* FeIr2Rh, (100) film, about 8 Å thick ({110} on the underlying tetragonal axes), with Ru for the outermost Fe: r2SCAN (remark: doubtful) DOS within ~0.2 eV of E_F 1.103 states/eV per atom, degree of spin polarisation around E_F -8.51 %, maximum local spin moment 3.211 Bohr magnetons
* Ta2MoGa2 (P4/mbm), (100) surface, 10.0 Å film: PBEsol DOS within ~0.2 eV of E_F 0.670 states/eV per atom
* Sc2HfIn3 (P4/mmm), (101) surface, 9.2 Å film: r2SCAN+D3(BJ)-ATM DOS within ~0.2 eV of E_F 0.861 states/eV per atom
* GeSiC(100) slab (I41md), 10.0 Å thick film: r2SCAN DOS within ~0.2 eV of E_F 0.251 states/eV per atom
* Ag2CuInS4(100) slab (I-4), 11.2 Å thick film: HSE06 DOS within ~0.2 eV of E_F 0.301 states/eV per atom
* W3Cr2 (P4/mmm): TM DOS within ~0.2 eV of E_F 0.546 states/eV per atom
* CoPt5(110) slab (P4/mmm), 7.7 Å thick film: LDA DOS within ~0.2 eV of E_F 1.436 states/eV per atom, degree of spin polarisation around E_F -10.31 %, maximum local spin moment 1.957 Bohr magnetons
* Hf2TaS5Te (Cm): HSE06+D3(BJ) DOS within ~0.2 eV of E_F 0.260 states/eV per atom
* TaNbC2(11-20) slab (R3m), 6.2 Å thick film: N12 DOS within ~0.2 eV of E_F 0.409 states/eV per atom
* MgHfZrPd(110) slab (P4mm), 11.5 Å thick film: r2SCAN DOS within ~0.2 eV of E_F 0.753 states/eV per atom
* IrIn2(110) slab (Fm-3m), 8.9 Å thick film: v2-sregTM (remark: doubtful) DOS within ~0.2 eV of E_F 0.476 states/eV per atom
* SbVO4(001) slab (P21/c), 10.3 Å thick film: PBEsol (remark: not the ground state) DOS within ~0.2 eV of E_F 0.338 states/eV per atom, degree of spin polarisation around E_F 93.60 %, maximum local spin moment 1.159 Bohr magnetons